First-principles data

| Crystal | System | Functional | Remark | Defect correlation energy U_eff [eV] |
|---|---|---|---|---|
| O-site N dopant in low-density a-InGaZnO4 (5.53 g/cc) | O site with Zn–O bonds of 2.07 and 2.17 Å and In–O bonds of 2.09 and 2.15 Å before substitution | r2SCAN meta-GGA | a learned potential made the glass; not checked against measurements, and a related check on crystals missed; a single hole may be bound too weakly; one site in one model | 0.96 |